DFT results

According to DFT-LDA, tetragonal scandium aluminum nitride (Sc2AlN3) in I-4m2 (remark: without LO-TO splitting) has a top zone-centre optical mode of 715 cm⁻¹. According to PET-MAD-S 1.6 (machine-learned potential), tetragonal rubidium palladium chloride (Rb2PdCl4) in P4/mmm (+2.4% biaxial strain in the (001) plane) has a volume of 33 Å³ per atom. At the MACE-MPA-0 (machine-learned potential) level, zinc-blende SiGe in F-43m (+1% biaxial strain in the (001) plane, other dimensions held) shows a lowest optical-branch frequency at the BZ center (negative for an imaginary mode) of 303.2 cm⁻¹. At the DFT-LDA level, monoclinic Ag3VO4 (remark: doubtful: it includes the strain energy of another functional's geometry) shows a formation energy per atom of -1.2 eV atom⁻¹. According to PBE+U, monoclinic V2FeO3F3 in P21 has a total magnetic moment per atom of 0.8 μB/atom. At the DFT (PBEsol) level, tetragonal hafnium vanadium oxide (HfVO4) in P-421m (+2% biaxial strain in the (001) plane) shows a total magnetic moment per atom of 0.2 μB/atom. At the rev-vdW-DF2 level, PbGeSe3 in R3m shows a D_calc of 6.937 g/cm3, a ⟨d_NN⟩ of 2.753 angstrom, a lattice parameter a of 3.930 angstrom, a unit cell dimension c of 27.75 angstrom and an average nearest-neighbor distance at the 6-coordinate Ge site of 2.717 angstrom. At the r2SCAN meta-GGA level, hexagonal delafossite ScCuO2 (+1.2% biaxial strain in the (10-10) plane) (remark: without LO-TO splitting) shows a top zone-centre optical mode of 720 cm⁻¹. At the r2SCAN meta-GGA level, rhombohedral TiMoCSi in R3m shows a formation energy per atom of -0.4 eV atom⁻¹. At the DFT (PBE) level, monoclinic ruthenium cobalt silicide (RuCo4Si10) in C2/m (at 2 GPa) shows a lattice parameter a of 12.17 angstrom, a b lattice parameter of 3.798 angstrom, a unit cell dimension c of 9.171 angstrom, a D_calc of 5.242 g/cm3, a ⟨d_NN⟩ of 2.297 angstrom and a minimum first-shell coordination distance d_min of Si of 2.265 angstrom. According to TPSS, orthorhombic SnGe2Se2Te in Immm has a calculated electronic band gap of 0.0 eV. At the DFT (PBEsol) level, hexagonal tungsten molybdenum nitride (W5Mo2N7) in P-6m2 (at 6 GPa) shows a D(E) averaged from about 0.4 eV below to about 0.4 eV above E_F of 0.510 states/eV per atom.